[r2SCAN+rVV10] Ti3Te5 (#2), (310)-oriented surface, Ti3Te5 termination above Ti3Te5: γ_surf = 0.74 J/m^2